First-principles data

Task: estimate the r2SCAN shifted to the HSE06 gap result for Na3Y(PO4)2 in C2/m, #12.
Answer: E_onset (direct absorption, α = 1/μm) 7.27 eV, calculated onset–gap separation (E_onset − E_gap) 0.57 eV, E_onset (direct absorption, α = 10/μm) 7.90 eV, α at 589 nm (direct transitions only) 0.00 per μm and limiting efficiency of a 0.5-micrometre-thick solar cell based on the direct absorption spectrum 0.0 %

Q: What does DFT-r2SCAN give for RhSbTe in P213, #198?
A: The electric field gradient V_zz at Rh is -5.10 ×10²¹ V/m², the EFG asymmetry parameter η at the Rh site is 0.00, the electric field gradient V_zz at Sb is 30.1 ×10²¹ V/m², the EFG asymmetry parameter η at the Sb site is 0.00, the magnitude of e²qQ/h at the Sb site is 395 MHz and the max. NQR freq. (Sb) is 118 MHz.

Task: estimate the r2SCAN+U result for Mn12O7F17 in P1, #1.
Answer: average net Bader charge per Mn atom 1.81 e, average net Bader charge per O atom -1.16 e and average net Bader charge per F atom -0.80 e

Task: estimate the DFT-r2SCAN result for K2NaSbF6 in P21/c, #14.
Answer: magnitude of e²qQ/h at the Na site 0.346 MHz, max. NQR freq. (Na) 0.176 MHz, electric field gradient V_zz at Sb 0.96 ×10²¹ V/m², EFG asymmetry parameter η at the Sb site 0.79, magnitude of e²qQ/h at the Sb site 12.7 MHz and max. NQR freq. (Sb) 3.47 MHz

Task: estimate the r2SCAN+rVV10 result for Yb4Bi3 in I-43d, #220.
Answer: mean Yb Bader volume 18.9 Å^3 and mean Bi Bader volume 44.7 Å^3

Q: What does DFT-r2SCAN give for TaRhAu in Imm2?
A: The density of states at the Fermi energy is 0.41 per eV per atom.

Q: What does DFT-HSE06 give for Cs(H2SeO3)(HSeO3) in P1, #1?
A: The calculated band gap is 5.72 eV.
Measurements on Cs(H2SeO3)(HSeO3) (P-1) find an optical gap of 4.77 eV (single crystal, 293 K, optical absorption edge).

Q: What does DFT-r2SCAN give for SrAu2Ga in R-3m, #166?
A: The density of states at the Fermi energy is 0.40 per eV per atom.